Crystal  Space group  System  Theory  Remark  Principal ³¹P hyperfine value (smallest in size) [MHz]  Principal ³¹P hyperfine value (middle in size) [MHz]  Principal ³¹P hyperfine value (largest in size) [MHz]
zinc-blende GaP  F-43m  Pt on Ga's site, charge +1, spin 1, about Cs symmetry, nucleus: P with 4 Ga at 2.36 to 2.37 Å, 5.93 Å from the atom with the most spin, mean of 3 alike  HSE  the ground state is unsure; the isotropic part lacks core polarization  15.4  15.7  29.7